Simulation summary

Compound & System & Method & Remark & Result \\
\hline
α-cristobalite SiO2(101) with 4.9 single silanols per nm² & reaction O-H* + AlH3(NMe3) → O-AlH2(NMe3)* + H2 (first ligand exchange), 1.63 nm² cell & HSE06-D3(BJ)//r2SCAN+rVV10 & - & calculated energy gap of the unreacted thin slab including surface states 7.75 eV; vacuum-referenced highest occupied level of the unreacted slab -9.19 eV; energy of the slab's lowest unoccupied state relative to the vacuum level before reaction -1.44 eV; calculated band gap of the thin slab after the reaction step (surface states included, any gas-phase product removed) 6.71 eV; vacuum-aligned highest occupied eigenvalue of the slab in the final state without any gas-phase product -7.56 eV; E$_{LUMO}$ − E$_{vac}$ of the slab after reaction, with any gaseous byproduct removed -0.85 eV \\
β-Si3N4(0001) with 6.0 NH2 and 6.0 NH per nm² & reaction N-SiH(NMe2)2* + N → N-Si(NMe2)2* + NH (hydrogen abstraction by a radical; following N-H* + SiH(NMe2)3 → N-SiH(NMe2)2* + HNMe2; the grafted Si is bonded to one NH of the surface), 1.50 nm² cell & r2SCAN+rVV10 & - & calculated energy gap of the unreacted thin slab including surface states 3.73 eV; calculated E$_{LUMO}$ − E$_{HOMO}$ of the thin slab in the TS configuration (surface states counted) 1.12 eV; calculated band gap of the thin slab after the reaction step (surface states included, any gas-phase product removed) 2.09 eV \\
chlorine-passivated Si$_{0.5}$Ge$_{0.5}$(100)-2×1 surface with a single Cl bonded to every dimer atom & etch step (*Ge)2(*SiCl)GeCl + Cl(g) → (*Ge)(*SiCl)GeCl2 + *Ge• (Cl• breaking the Ge-Ge back bond), at a site with one Ge that starts bonded to Cl at 2.16, Ge at 2.44, Ge at 2.45 and Si at 2.47 Å, whose 2.44 Å bond breaks, 1.22 nm² cell & HSE06-D3(BJ)//r2SCAN+rVV10 & its k-points omit Γ, so the gap may be too wide; one random arrangement of the alloy & calculated E$_{gap}$ (thin slab, incl. surface states, before reaction) 1.89 eV; vacuum-aligned HOMO level of the starting slab -6.59 eV; slab LUMO energy vs. vacuum before the reaction step -4.70 eV; calculated band gap of the thin slab with adsorbed products, including surface states 0.81 eV \\
H-terminated Si(110) (one H per surface Si atom) & etch step (*Si)(*SiH)2SiH + H(g) → Si-H-Si, with the radical bridging the two atoms whose bond has parted (H• breaking the Si-Si chain bond), 1.25 nm² cell & HSE06-D3(BJ)//r2SCAN+rVV10 & its k-points omit Γ, so the gap may be too wide & calculated E$_{gap}$ (thin slab, incl. surface states, before reaction) 2.51 eV; vacuum-aligned HOMO level of the starting slab -5.54 eV; slab LUMO energy vs. vacuum before the reaction step -3.03 eV; calculated thin-slab band gap including surface states after the reaction step and removal of any gaseous product 0.88 eV; vacuum-aligned highest occupied level of the product slab, free of gaseous products -4.04 eV; vacuum-referenced energy of the slab's lowest unoccupied state after reaction and desorption of any volatile product -3.16 eV \\